DFT results

## CaCrIrGe2 (I-4m2)
SevenNet-l3i5 (machine-learned potential) results
elastic constant C44: 36.58 GPa
VRH Poisson's ratio: 0.322
v_L (polycrystal): 4.200 km/s
polycrystalline transverse sound velocity: 2.152 km/s
Debye temperature (elastic): 271.7 K

## Ba3In2Ge4 (C2/m)
HSE06 hybrid DFT results
computed electronic band gap: 0.00 eV